formula, space group, case, functional, remark, result
"SiO2 on Si(001), model 2", -, "Si dangling bond (backed by three Si, a model of the Pb1 centre) near the interface, 1.1 Å into the Si from interface 2, total charge 0, reaction: Si• + HF → Si-F + H", HISS, "one path at one site in one model; the released atom ends up bonded, not free; an end point may not be fully relaxed; the products have a lower arrangement; not checked against measurements", energy of the transition state relative to the final state 1.59 eV; reaction energy ΔE_r (E_FS − E_IS) -0.11 eV
WOF4···H2O2 precursor complex on the gas-phase protolysis pathway to WO(OOH)F3 + HF, -, calculated as a singlet, ωB97X-D3(BJ), -, "entropy with respect to the infinitely separated reactants (298 K, 1 bar) -149.0 J/(mol K); q_Hirshfeld (first reactant fragment) -0.16 e"
a-In-Ga-O (cation ratio In:Ga = 1:5), -, "In atom (neighbours O at 2.01, 2.05, 2.12, 2.14 and 2.35 Å; nearest metal Ga at 2.99 Å; 5.05 Å from the defect) at an O vacancy with one H 3.1 Å away (charge 0; as a hydroxyl; the missing O was bonded to 1 In and 2 Ga; the metals nearest to the vacant site are Ga at 1.5 Å, Ga at 1.5 Å, Ga at 3.0 Å, In at 3.0 Å and In at 3.4 Å)", LAK on r2SCAN geometries, not checked against measurements; a learned potential made the glass; the isotropic part lacks core polarization; this form is never the stable one in HSE06, ¹¹⁵In Fermi contact hyperfine coupling 220 MHz; ¹¹⁵In hyperfine interaction along the principal axis of weakest coupling 218 MHz; ¹¹⁵In hyperfine interaction along the principal axis of second-strongest coupling 220 MHz; A_max(¹¹⁵In) (hyperfine principal value of largest magnitude) 222 MHz
a-Ga-Zn-O (cation ratio Ga:Zn = 1:5), -, "O atom (neighbours Ga at 1.80 Å (which has 3 O), Ga at 1.86 Å (4 O), Zn at 1.99 Å (4 O); 2.76 Å from the defect) at an O vacancy (charge +2; the missing O was bonded to 2 Ga and 1 Zn; nearest metals Ga at 2.1 Å, Zn at 2.6 Å, Zn at 3.0 Å, Ga at 3.3 Å and Zn at 3.4 Å)", r²SCAN, "not checked against measurements; a learned potential made the glass; without the cell's charged background, about 0.2 eV higher per unit of positive charge; with the core hole its sign may differ", "initial-state O 1s core-level shift (CLS) from the mean O binding energy in the defect-free film 0.60 eV; O 1s BE shift (initial state only, same atom, defective minus pristine) 0.78 eV"
a-In-Zn-O (cation ratio In:Zn = 1:2), -, "O atom (neighbours Zn at 1.97 Å (which has 4 O), Zn at 1.97 Å (5 O), In at 2.16 Å (5 O), In at 2.21 Å (5 O); 3.61 Å from the defect) at an O vacancy (charge +2; the missing O was bonded to 2 In and 2 Zn; nearest metals Zn at 2.1 Å, Zn at 2.3 Å, In at 2.4 Å, In at 2.4 Å and Zn at 2.8 Å)", HSE06 on r2SCAN geometries, such values missed their lab check; a learned potential made the glass; includes a lasting rearrangement of the glass, ¹⁷O QCC (C_Q) 1.94 MHz; quadrupole asymmetry parameter η 0.63
bare Ru(0001), -, "band of the antisymmetric deformation of CH3 bonded to Ga (4 modes per cell) at the reacting site after the step GaMe3 → GaMe2* + Me*, 1.0 nm² cell", r2SCAN+rVV10, not checked against measurements; the product may have lower forms, out-of-plane IR intensity per cell 0.1 km/mol
a-In-Zn-O (cation ratio In:Zn = 1:3), -, "Zn atom (bonded to 3 O; to 4 O without the defect; 2.20 Å from the defect) at an O vacancy with one H 2.2 Å away (charge -1; as H on metal; the missing O was bonded to 1 In and 3 Zn; the metals nearest to the vacant site are Zn at 1.6 Å, In at 1.9 Å, Zn at 2.1 Å, Zn at 2.2 Å and Zn at 3.2 Å)", r²SCAN, "not checked against measurements; a learned potential made the glass; the structure isn't a minimum in HSE06; it may ionize in a larger cell; metals trap two of the electrons, and in HSE06 such forms are almost never as stable as charge +1; without the cell's charged background, about 0.2 eV higher per unit of positive charge; with the core hole its sign may differ", "initial-state Zn 1s core-level shift (CLS) from the mean Zn binding energy in the defect-free film 0.70 eV; Zn 1s BE shift (initial state only, same atom, defective minus pristine) 0.63 eV"
monoclinic hafnium dioxide, "P21/c, No. 14", "Nb_Hf–Sc_Hf pair, charge -1, spin 1/2, about C1 symmetry, nucleus: O with 3 Hf at 2.15 to 2.26 Å and 1 Nb at 2.17 Å, 2.17 Å from the atom with the most spin", DD-PBE0 on HSE06 geometries, -, isotropic hyperfine parameter a for ¹⁷O 1.50 MHz; A_dip(¹⁷O) (A∥ = A_iso + 2A_dip) -3.89 MHz; eQV_zz/h at the ¹⁷O nucleus -1.09 MHz; atomic spin population (Voronoi partitioning) 0.035 electrons
monoclinic ZrO2, P21/c, "F on O's site next to Mg on Zr's site, charge 0, spin 1/2, on the O site with 3 Zr at a mean 2.09 Å, about C1 symmetry, nucleus: O with 3 Zr at 2.03 to 2.18 Å, 2.91 Å from the atom with the most spin", DD-PBE0 on HSE06 geometries, this charge is never the stable one, isotropic hyperfine parameter a for ¹⁷O -3.97 MHz; A_dip(¹⁷O) (A∥ = A_iso + 2A_dip) -5.05 MHz; eQV_zz/h at the ¹⁷O nucleus -0.93 MHz; atomic spin population (Voronoi partitioning) 0.028 electrons
ruthenium oxide, "P42/mnm, No. 136", "rutile structure, uniaxial tensile stress along [110]", RPBE, not checked against measurements; in r2SCAN an instability sets in before the peak; the crystal gives way abruptly, nominal tensile strain at the stress maximum 8.8 %
bare TiN (100) substrate, -, "surface Ti atom (bonded to 5 N, and to N of the adsorbate; 0.1 Å below the adsorbate-free surface's top heavy atom; one of 2 alike) beside the adsorbed product of the step Zr(NEtMe)4 → Zr(NEtMe)3* + NEtMe*, surface coverage 0.86 nm⁻²", RPBE ΔSCF on r2SCAN+rVV10 geometries, "its lab check passed, but had no case like this; its calibration, in a metal, may not carry over; the product may have lower forms", "Ti 2p3/2 binding energy (referenced to the Fermi level, calibrated to one measured line) 454.69 eV"
amorphous InGaZnO4 of low density (5.24 g/cm³), -, "O atom (neighbours Ga at 1.84 Å (which has 4 O), Zn at 1.87 Å (3 O), Zn at 1.90 Å (3 O); 3.25 Å from the defect) at an O vacancy with one H 2.5 Å away (charge -1; as H on metal; the missing O was bonded to 1 In and 2 Zn; the metals nearest to the vacant site are Zn at 1.2 Å, In at 1.9 Å, Zn at 2.8 Å, Ga at 3.1 Å and Ga at 3.4 Å)", HSE06 ΔSCF on r2SCAN geometries, "not checked against measurements; a learned potential made the glass; metals trap two of the electrons, and in HSE06 such forms are almost never as stable as charge +1; without the cell's charged background, about 0.2 eV higher per unit of positive charge", O 1s core-level binding energy shift relative to the O average in the defect-free film 0.82 eV
Si3Ge (P-4m2) with Sb on 0.521% of the Si sites (1.9×10²⁰ cm⁻³), -, "ordered alloy, periodic array of neutral dopants, site beside 2 Si and 2 Ge, at the undoped r2SCAN lattice, site symmetry mm2, no spin-orbit coupling", LAK on r2SCAN geometries, "not checked against measurements; another form is close in energy, and other methods may prefer it", n/N_D 1
BN, F-43m, "S migration by the interstitial mechanism, path: the lowest for long-range travel, charge +2", HSE, a change of spin could lower the barrier; a rival form or path lies close; not checked against measurements, "ΔP_min, lowest principal value of the transition-state elastic dipole tensor less the orientational average of the ground-state one (P > 0 for expansion) -16.6 eV; middle eigenvalue of ΔP = P_saddle − ⟨P_ground state⟩, with ⟨ ⟩ the average over orientations (positive for lattice expansion) 3.5 eV; maximum eigenvalue of the elastic dipole difference P_saddle − ⟨P_gs⟩, with ⟨ ⟩ the average over orientations (positive = expansive) 6.8 eV"
amorphous Ga-Zn oxide (Ga:Zn = 5:1), -, "Ga atom (bonded to 4 O at 1.80 to 1.90 Å) (the lower in coupling of 2 such), defect-free, quenched sample 3", r2SCAN with semicore states, such values missed their lab check; a learned potential made the glass, ⁷¹Ga C_Q -16.5 MHz
a bilayer of GaSe-type In2SeTe (Te-In-In-Se from the bottom) on GaSe-type In2SeTe (Se-In-In-Te from the bottom) sliding from AbbA BccB to AbbA CaaC stacking, -, "sites lettered from the bottom, anions in capitals", rev-vdW-DF2, not checked against measurements, in-plane lattice constant held at the single-layer value 4.183 Å; change in electrostatic potential difference across the slab (vacuum above minus vacuum below) 75.5 mV; switchable P_2D (half the absolute change in vertical dipole per area) 0.334 pC/m; 2D elastic coefficient C11 for an individual layer 46.5 N/m; 2D elastic coefficient C12 for an individual layer 11.9 N/m
amorphous 1:2:1 indium-gallium-zinc oxide, -, "Ga atom (bonded to 4 O at 1.82 to 1.88 Å) (the lower in coupling of 2 such), undefected host, quenched structure no. 8", LAK on r2SCAN geometries, such values missed their lab check; a learned potential made the glass, ⁷¹Ga C_Q 13.3 MHz
"HfO2 (monoclinic, (001) orientation) on SiO2 (amorphous)", -, Hf atom (bonded to 8 O at 2.05 to 2.60 Å; 3.3 Å from the defect's centre; 1.4 Å into the monoclinic HfO2 from the interface) at an O vacancy with added N (charge +2; spin moment 1 μB; 0.3 Å into the amorphous SiO2 from the interface) in a stack, HSE06 ΔSCF, atoms' shifts narrowly missed their lab check; one small model of the interface; the mean of any spin-split line; includes a wider rearrangement of the stack; atoms move off their sites; the frozen core made Hf's shifts 21% too large in test molecules, Hf 4f core-level shift (CLS) referenced to the mean binding energy within the m-HfO2 in the absence of the defect 1.09 eV
Nb5B6, "Cmmm, No. 65", "orientation-averaged, single crystal, fully diffuse surfaces, a < b", r2SCAN with spin–orbit coupling + a Boltzmann size-effect model, not checked against measurements; its bulk resistivity comes from a calculation that missed its lab check, 295 K resistivity of a 5 nm-thick film 24.8 μΩ·cm; 295 K resistivity of a 10 nm-thick film 18.8 μΩ·cm; 295 K resistivity of a 20 nm-thick film 15.5 μΩ·cm; 295 K resistivity of a 50 nm-thick film 13.6 μΩ·cm
vertically stacked bilayer of HfSSe over ZrS2 (HfSSe ordered S-Hf-Se from below) in AbC AbC stacking, -, "stacking listed bottom to top, anions in uppercase, layers strained to a common in-plane lattice constant", DFT-LDA, not checked against measurements, vdW gap d_vdW (atomic plane to atomic plane) 2.783 Å; electrostatic potential offset between vacuum plateaus (top minus bottom) 8.1 mV; interlayer C-mode frequency (rigid-layer approximation) 19.6 cm⁻¹; interlayer breathing mode frequency in the rigid-layer approximation 39.8 cm⁻¹
(10-10) surface of AlN with one F bonded to each surface Al and one H bonded to each surface N, -, "recoil ejection of Al from the surface, Al recoil perpendicular to and away from the surface, site 2.45 Å below the outermost atom, 4 Al–N surface bonds, cell area 0.93 nm², 0 K", r²SCAN, on a coarse k-mesh that may miss the band edges, calculated energy gap of the slab prior to the recoil event 5.30 eV
pentatitanium trisilicide, "P63/mcm, No. 193", "La impurity, chemical potentials bounded by the elemental phases or spontaneous vacancy formation, competing compounds not considered", RPBE on r2SCAN geometries, the same calculation in r2SCAN missed its lab check; this route is in doubt, "activation energy for Ti-vacancy-mediated diffusion at equilibrium under Ti-rich conditions, referenced to the most stable site 4.96 eV; Q (V_Ti mechanism, equilibrium, Si-rich, from the most stable site) 3.76 eV"
cobalt disilicide, "Fm-3m, No. 225", "fluorite, sheared on the (111) plane in the [1-10] direction, all other stresses relaxed to zero", GGA-PBEsol, past the first instability in r2SCAN, τ_true(γ = 33.7%) 17.7 GPa; τ_true(γ = 35%) 17.6 GPa; τ_true(γ = 35.9%) 17.1 GPa; τ_true(γ = 36.8%) 16.3 GPa; τ_true(γ = 38.5%) 15.3 GPa
"single Zr atom adsorbed at an A-type, square-microfaceted step of Ag(111)", -, -, transition-state theory on RPBE with r2SCAN+rVV10's prefactor, "the same calculation in r2SCAN+rVV10 missed its lab check on barriers; the adatom is metastable, as it's lower once it enters or rearranges the surface; functionals disagree on its spin; the prefactor is assumed, and may be tenfold off; only a scale, as the barrier is under 3 kT", rate constant k(25 °C) per path for descent of the step by the exchange mechanism 1.4e+12 s⁻¹; rate constant k(100 °C) per path for descent of the step by the exchange mechanism 1.4e+12 s⁻¹; rate constant k(250 °C) per path for descent of the step by the exchange mechanism 1.4e+12 s⁻¹; rate constant k(400 °C) per path for descent of the step by the exchange mechanism 1.5e+12 s⁻¹